DFT results

## SnFe<sub>4</sub>Sc (F-43m)
r2SCAN meta-GGA results
volume-normalized absorption cross section of a small nanosphere in water (400–700 nm): 14 μm²/μm³
volume-normalized absorption cross section of a small nanosphere in water (700–1350 nm): 5.1 μm²/μm³

## AlZnMg (Pnma)
r2SCAN meta-GGA results
volume-normalized absorption cross section of a small nanosphere in water (400–700 nm): 6.5 μm²/μm³
volume-normalized absorption cross section of a small nanosphere in water (700–1350 nm): 2.8 μm²/μm³

## Ba2Ag3ZnBi4 (P-4m2)
r2SCAN+rVV10 results
volume-normalized absorption cross section of a small nanosphere in water (400–700 nm): 14 μm²/μm³
volume-normalized absorption cross section of a small nanosphere in water (700–1350 nm): 7.3 μm²/μm³

## Ir<sub>2</sub>RuMg<sub>8</sub> (Immm)
r2SCAN meta-GGA results
volume-normalized absorption cross section of a small nanosphere in water (400–700 nm): 17 μm²/μm³
volume-normalized absorption cross section of a small nanosphere in water (700–1350 nm): 5.4 μm²/μm³

## Th6RuTe2 (P-62m)
r2SCAN+rVV10 results
volume-normalized absorption cross section of a small nanosphere in water (400–700 nm): 17 μm²/μm³
volume-normalized absorption cross section of a small nanosphere in water (700–1350 nm): 3.2 μm²/μm³

## CoFeMnTa (F-43m)
r2SCAN meta-GGA results
volume-normalized absorption cross section of a small nanosphere in water (400–700 nm): 9.4 μm²/μm³
volume-normalized absorption cross section of a small nanosphere in water (700–1350 nm): 3.8 μm²/μm³

## Sc3InO (Cmcm)
r2SCAN meta-GGA results
volume-normalized absorption cross section of a small nanosphere in water (400–700 nm): 20 μm²/μm³
volume-normalized absorption cross section of a small nanosphere in water (700–1350 nm): 7.8 μm²/μm³

## GaCr<sub>8</sub>Ta<sub>3</sub> (P3m1)
r2SCAN meta-GGA results
volume-normalized absorption cross section of a small nanosphere in water (400–700 nm): 8.3 μm²/μm³
volume-normalized absorption cross section of a small nanosphere in water (700–1350 nm): 3.2 μm²/μm³